DFT results

formula, system, method, effective coordination number of N, mean bond length of N [Å]
"Ca/Hf co-substituted AlN in the layered hexagonal phase, kept flat, with cation-site fractions of 8.33% and 8.33%, respectively", "+2% biaxial strain relative to the wurtzite phase's (0001) plane, one Al40Ca4Hf4N48 SQS cell", r2SCAN+rVV10, 3.7, 1.909
"Ga+Lu co-substituted AlN in the zinc blende structure (cation site fractions: Ga 12.5%, Lu 12.5%)", "fully relaxed, single Al36Ga6Lu6N48 SQS", r2SCAN+rVV10, 3.8, 1.922
zinc blende AlN with Be on 8.33% of the cation sites and Sn on 8.33% of the cation sites, "stress-free, one quasi-random Al40Be4Sn4N48 cell", r2SCAN+rVV10, 3.9, 1.895
rock salt AlN with Li on 8.33% of the cation sites and Si on 16.7% of the cation sites, "stress-free, one quasi-random Al36Si8Li4N48 cell", r2SCAN+rVV10, 5.7, 1.993